DFT results

Crystal & Symmetry & Theory & σ_abs/V for a small spherical nanoparticle in water at λ = 400–700 nm [μm²/μm³] & σ_abs/V for a small spherical nanoparticle in water at λ = 700–1350 nm [μm²/μm³] \\
\hline
thallium monotelluride (TlTe) & #140 & r2SCAN+rVV10 & 13 & 4.7 \\
LaAgSi & #186 & DFT (r2SCAN) & 17 & 4.5 \\
RuRh2Zn & #123 & DFT (r2SCAN) & 7.7 & 2.3 \\
Y2RhIr3 & R-3m & DFT (r2SCAN) & 11 & 2.9 \\
Sr5Mg4In & #123 & DFT (r2SCAN) & 34 & 9.1 \\
Ba2Ni2Sn2N & C2/m & DFT (r2SCAN) & 24 & 7.4 \\
Ca2Pd4AlGe3 & #115 & DFT (r2SCAN) & 35 & 5.1 \\
TaNb2B6 & P6/mmm & DFT (r2SCAN) & 20 & 2.7 \\
LaGa2 & I41/amd & DFT (r2SCAN) & 14 & 6.6 \\
Y4AuSeS2 & #10 & DFT (r2SCAN) & 32 & 9.4 \\
LaAu3In4 & #123 & DFT (r2SCAN) & 14 & 5.7 \\
Zr4TaRu5 & P4/mmm & DFT (r2SCAN) & 9.6 & 5.1 \\